La₅AsTe₄ (space group I4/mmm, no. 139) | PBEsol with spin–orbit coupling | electrical resistivity along the a axis at 300 K: 24 micro-ohm cm | resistivity ρc at T = 300 K: 34 micro-ohm cm